First-principles data

Crystal  Symmetry  System  Functional  Average nearest-neighbor distance ⟨d$_{NN}$⟩ [Å]  Thickness between the outermost atoms [Å]  a-axis length [Å]  b-axis length [Å]
SnSSe  C2/m  ultrathin sheet, 1L  HSE06+D3  2.609  3.197  3.732  6.448